Formula & System & Theory & Remark & O 1s XPS binding energy shift (initial-state approximation) referenced to the mean of all O sites in the defect-free film [eV] & Initial-state O 1s core-level binding energy shift relative to the same atom in the defect-free structure [eV] \\
\hline
amorphous InGaZnO$_4$ & O atom (bonded to 2 In and 1 Ga; to 2 In and 2 Ga without the defect; 3.30 Å from the defect) at an O vacancy holding two H (charge 0; as two H on metals; the missing O was bonded to 1 Ga and 3 Zn; nearest metals Zn at 1.7 Å, Zn at 1.9 Å, Zn at 2.5 Å, Ga at 3.1 Å and In at 3.4 Å) & r²SCAN & not checked against measurements; a learned potential made the glass; with the core hole its sign may differ & -0.31 & -0.23 \\